Calculated properties

[HSE06 hybrid DFT] akimotoite (magnesium metasilicate) (space group No. 148): calculated E_gap = 8.19 eV [observed: MgSiO3 (enstatite, Pbca): band gap = 8.8 eV (300 K, normal-incidence specular reflectance)]
[r2SCAN+rVV10] rhombohedral BaCaPCl (space group No. 160): compression modulus = 35 GPa
[G0W0@r2SCAN] rhombohedral Ba2PbTaO6 (space group No. 148), start: r²SCAN: quasiparticle residue ZF at the Fermi surface in G₀W₀ starting from r2SCAN = 0.59, G0W0 band narrowing at the Fermi level (r2SCAN starting point) = -6 %, occupied quasiparticle bandwidth from one-shot GW on r2SCAN = 1.03 eV
[r2SCAN meta-GGA] Ra2BaNb2O8 (space group C2/c), (100) surface: surface formation energy = 0.54 J/m^2